DFT results

## tetragonal HfO₂:Si,Sn (P42/nmc, 3.12% Si and 3.12% Sn relative to all cations), stress-free, one quasi-random Hf30SiSnO64 cell
DFT (r2SCAN) results
remark: the same calculation in r2SCAN+rVV10 missed its lab check; the tetragonal cell is distorted, and is tetragonal only on average
energy relative to the polar Pca21 phase: 16.0 meV per formula unit